{"formula": "ordered Cd0.5Hg0.5S", "sg": "No. 115", "case": "(100) face, 14.5 Å thick layer", "xc": "HISS", "calculated bandgap energy [eV]": 2.00}
{"formula": "AgInP2Se6", "sg": "No. 163", "case": "two-dimensional (2D) nanosheet, 1 monolayer", "xc": "DFT-LDA", "calculated minimum direct energy gap [eV]": 0.947}